Janus SnSSe in P3m1, no. 156
functional: PET-MAD-S 1.6+D3(BJ) (machine-learned potential)
ΔE<sub>f</sub>: -0.51 eV per atom

Ge4S2TeSe in Pm, 2 + 2 superlattice
functional: rVV10
ΔE<sub>f</sub>: -0.27 eV per atom

Nb2Mo4IrPt in Pm
functional: r2SCAN meta-GGA
ΔE<sub>f</sub>: -0.23 eV per atom

orthorhombic Na<sub>2</sub>AuAs in Cmcm, no. 63
functional: PET-OMAD-S (machine-learned potential)
ΔE<sub>f</sub>: -0.45 eV per atom

tetragonal TiHfCN in P4/mmm, no. 123
functional: r2SCAN meta-GGA
ΔE<sub>f</sub>: -1.49 eV per atom

SnPbSTe in Pm, 4 + 4 superlattice
functional: r2SCAN meta-GGA
remark: doubtful: it includes the strain energy of another functional's geometry
ΔE<sub>f</sub>: -0.42 eV per atom

GaAlO3 in Cm
functional: MACE-MPA-0 (machine-learned potential)
ΔE<sub>f</sub>: -2.57 eV per atom

trigonal ordered TiMo<sub>0.5</sub>W<sub>0.5</sub>SeS in P3m1, no. 156, (1+1) SL
functional: GGA-PBE
ΔE<sub>f</sub>: -0.59 eV per atom

SnPbSi4Ge6 in Pmm2, 2 + 2 superlattice
functional: SCAN
remark: doubtful: it includes the strain energy of another functional's geometry
ΔE<sub>f</sub>: 0.10 eV per atom

CrSe2, sheet
functional: PET-OMat-S (machine-learned potential)
remark: doubtful: it includes the strain energy of another functional's geometry
ΔE<sub>f</sub>: -0.44 eV per atom

orthorhombic CaSrSi in Pnma, no. 62
functional: PET-OMat-S+D3(BJ) (machine-learned potential)
ΔE<sub>f</sub>: -0.40 eV per atom

Y3Ge2F in P-4m2
functional: PET-MAD-S 1.6 (machine-learned potential)
ΔE<sub>f</sub>: -1.40 eV per atom